Computed values

Compound	Space group	Functional	Bulk elastic modulus [GPa]
Sc$_5$AlN$_6$	Pmmm, #47	GGA-PBEsol	217
ZnPSe$_3$	R-3, #148	rVV10	32
Zn$_2$Al$_7$	P-31m, #162	PET-OMat-S (machine-learned potential)	74
YSbO$_3$	R3m, #160	PET-OMat-S (machine-learned potential)	65